DFT results

cyclo[CH(SiH₂)CHCHCHCH](ads) on RhSi(011) (Si-terminated, MnP prototype, b < a < c) by rev-vdW-DF2 => adsorbate net charge from Bader charge analysis -0.89 e, ΔΦ (after minus before adsorption) at one adsorbate per 1.58 nm² -0.38 eV, largest harmonic frequency of the adsorbed species 3104 cm-1
isolated neutral Mo–Ag diatomic system, lowest state found, referenced to the free atoms by scalar-relativistic CCSD(T) (remark: not checked against measurements; less sure, as one determinant describes the pair poorly) => energy relative to the separated atoms at R = 0.45 Å 3882.8 eV, energy relative to the separated atoms at R = 1.8 Å 6.209 eV
a free-standing (100) film of 6 cation layers cut from antipolar orthorhombic (Pbca) ZrO2, indexed on a 10.1 × 5.3 × 5.1 Å cell, with 1 × (O added as a peroxide) on each face per 27 Å² cell by r2SCAN+rVV10 (remark: not checked against measurements) => surface stress along the 5.08 Å cell edge (tensile positive) 3.50 N/m, surface stress f⊥ (perpendicular to the 5.08 Å cell edge, positive for tension) 3.80 N/m, shear surface stress abs(f12) (axis 1 along the 5.08 Å lattice vector) 0.01 N/m
a 2-atom Ni cluster on bare θ-TaN(0001), ending in Ta, lowest form found, unreacted with the surface by r2SCAN+rVV10 (remark: this method missed its lab check; the program warned about an electronic state; the slab's magnetism may be an artefact) => binding energy per atom relative to isolated adatoms (positive = bound) 0.00 eV, binding energy of one atom to the rest of the adsorbed cluster, relative to an isolated adatom (positive if bound) 0.01 eV, energy per atom above the bulk-metal reference -0.12 eV, per-atom atomization energy of the supported cluster, to free atoms and the bare surface 4.97 eV